MgCdZn2S4 (space group Cm); PET-OMat-S (machine-learned potential); formation energy per atom -0.9 eV/atom
Cu4IBr3 (space group P-43m), neutral bromine monovacancy (VBr), 32-atom supercell; PBEsol; calculated largest Eg near the Fermi energy 1.457 eV; calculated HOMO-LUMO energy gap ΔEHL 0.000 eV
GeSi3 (space group Pmc2_1); r2SCAN; lattice constant a 3.867 angstrom; lattice constant b 6.693 angstrom; length of lattice vector c 6.392 angstrom; density ρ 3.149 g cm⁻³; mean distance to the closest neighbouring atom 2.361 angstrom; minimum interatomic distance excluding H atoms 2.349 angstrom
Hf4ZrTi3S16 (space group P-3m1), neutral Hf interstitial, 24-atom cell; r²SCAN+D3(BJ); highest spin magnetic moment among all atomic sites 0.000 μ_B